DFT results

With PBEsol+DMFT, we obtain for rhombohedral RhCo2NiAl4 [R-3m] a largest lasting moment of a d shell in the paramagnet of 0.354 μB and a largest instantaneous moment of a d shell of 1.359 μB.
With PBEsol+DMFT, we obtain for a (100) slab of tetragonal KNa2CrO4 [I-42m] (5.7 Å film) a largest lasting moment of a d shell in the paramagnet of 0.950 μB and a largest instantaneous moment of a d shell of 1.766 μB.
With PBEsol+DMFT, we obtain for Ti substituting for Nb in NbCoAl [I4mm] (1 in 9) a largest lasting moment of a d shell in the paramagnet of 0.411 μB and a largest instantaneous moment of a d shell of 1.747 μB.
With PBEsol+DMFT, we obtain for orthorhombic IrNi6Ag [Fmmm] a largest lasting moment of a d shell in the paramagnet of 0.331 μB, a largest instantaneous moment of a d shell of 1.048 μB and a mass enhancement of the quasiparticles of 1.996.